First-principles data

formula	symmetry	functional	result
Rb2Po5	C2/m	r²SCAN+rVV10	unscreened Drude plasma frequency ħω_p 1.74 eV; lowest of the three principal unscreened plasma energies 0.59 eV; energy of the lowest-lying plasmon 4.73 eV; width of the transparency window above the plasmon 0.00 eV; solar absorptance at zero transmittance 54 %; fraction of daylight transmitted by a 10-nm-thick film 31 %
TiNb$_{2}$Ga$_{4}$	I4/mmm	r2SCAN	unscreened Drude plasma frequency ħω_p 2.24 eV; energy of the lowest-lying plasmon 16.61 eV; solar absorptance at zero transmittance 45 %; fraction of daylight transmitted by a 10-nm-thick film 22 %; energy width ΔE of the hyperbolic window 0.00 eV; average interband ε₂ between 800 and 2500 nm 39
Sr7Sb3O2	I4/mmm	r²SCAN+rVV10	unscreened Drude plasma frequency ħω_p 1.93 eV; lowest of the three principal unscreened plasma energies 1.01 eV; energy of the lowest-lying plasmon 8.72 eV; solar absorptance at zero transmittance 74 %; fraction of daylight transmitted by a 10-nm-thick film 80 %; energy width ΔE of the hyperbolic window 0.04 eV
CoSn-type RhPb	-	r2SCAN	unscreened Drude plasma frequency ħω_p 5.15 eV; lowest of the three principal unscreened plasma energies 2.70 eV; energy of the lowest-lying plasmon 9.21 eV; plasmonic quality factor −ε$_{1}$/ε$_{2}$ at 633 nm 0.20; solar absorptance at zero transmittance 39 %; fraction of daylight transmitted by a 10-nm-thick film 24 %
Y12Ni6P	Im-3	r2SCAN	unscreened Drude plasma frequency ħω_p 1.58 eV; energy of the lowest-lying plasmon 13.00 eV; solar absorptance at zero transmittance 46 %; fraction of daylight transmitted by a 10-nm-thick film 26 %; average interband ε₂ between 800 and 2500 nm 35
La$_{2}$Pt$_{9}$In	Cmmm	r2SCAN	unscreened Drude plasma frequency ħω_p 3.55 eV; lowest of the three principal unscreened plasma energies 3.18 eV; energy of the lowest-lying plasmon 20.82 eV; plasmonic quality factor −ε$_{1}$/ε$_{2}$ at 633 nm 0.16; solar absorptance at zero transmittance 37 %; fraction of daylight transmitted by a 10-nm-thick film 19 %
Pt$_{2}$AuZn	R$\bar{3}$m	r2SCAN	unscreened Drude plasma frequency ħω_p 7.13 eV; lowest of the three principal unscreened plasma energies 6.09 eV; energy of the lowest-lying plasmon 22.30 eV; plasmonic quality factor −ε$_{1}$/ε$_{2}$ at 633 nm 0.76; solar absorptance at zero transmittance 31 %; fraction of daylight transmitted by a 10-nm-thick film 32 %
Hf$_{2}$CuAg$_{3}$	P4mm	r2SCAN	unscreened Drude plasma frequency ħω_p 3.48 eV; lowest of the three principal unscreened plasma energies 2.92 eV; energy of the lowest-lying plasmon 11.43 eV; solar absorptance at zero transmittance 48 %; fraction of daylight transmitted by a 10-nm-thick film 22 %; energy width ΔE of the hyperbolic window 0.00 eV
Ti$_{8}$Ge$_{2}$C$_{3}$N$_{3}$	P$\bar{3}$m1	r2SCAN	unscreened Drude plasma frequency ħω_p 3.20 eV; lowest of the three principal unscreened plasma energies 1.95 eV; energy of the lowest-lying plasmon 16.13 eV; plasmonic quality factor −ε$_{1}$/ε$_{2}$ at 633 nm 0.24; solar absorptance at zero transmittance 41 %; fraction of daylight transmitted by a 10-nm-thick film 25 %
MgSc2Hf3N6	C2/m	r2SCAN	unscreened Drude plasma frequency ħω_p 5.36 eV; lowest of the three principal unscreened plasma energies 5.12 eV; energy of the lowest-lying plasmon 2.13 eV; width of the transparency window above the plasmon 0.94 eV; plasmonic quality factor −ε$_{1}$/ε$_{2}$ at 633 nm 1.7; solar absorptance at zero transmittance 41 %
YbCoGa5	P4/mmm	r2SCAN	unscreened Drude plasma frequency ħω_p 4.29 eV; lowest of the three principal unscreened plasma energies 3.42 eV; energy of the lowest-lying plasmon 14.89 eV; solar absorptance at zero transmittance 41 %; fraction of daylight transmitted by a 10-nm-thick film 15 %; energy width ΔE of the hyperbolic window 0.00 eV
NaPdH$_{2}$	P4/mmm	r2SCAN	unscreened Drude plasma frequency ħω_p 5.91 eV; lowest of the three principal unscreened plasma energies 3.76 eV; energy of the lowest-lying plasmon 5.12 eV; threshold photon energy ħω_ib for interband absorption 1.42 eV; plasmonic quality factor −ε$_{1}$/ε$_{2}$ at 633 nm 0.27; solar absorptance at zero transmittance 37 %